{"compound": "Mo", "space_group": "#229", "system": "interstitial O paired with Mg substituting for Mo, 108-site supercell, 1.84 Å apart, sharing 4 host neighbours, O beside 5 Mo", "method": "RPBE on rescaled r²SCAN geometries", "remark": "not checked against measurements; the interaction reaches far, so further shells and periodic images may matter", "binding energy (positive if they attract) [eV]": 1.123}
{"compound": "Ru", "space_group": "P63/mmc", "system": "Al-Cl pair (Al on Ru's site and Cl off-centre on a vacant Ru site), 96-site supercell, pair separation 2.88 Å, lattice-site separation 2.71 Å, 1 common host neighbor, Cl coordinated by 3 Ru", "method": "RPBE on rescaled r²SCAN geometries", "remark": "the same calculation in r2SCAN missed its lab check on indium's pairs in Cu and Ag; may include binding to the vacancy beside Cl; the interaction reaches far, so further shells and periodic images may matter", "binding energy (positive if they attract) [eV]": 0.141}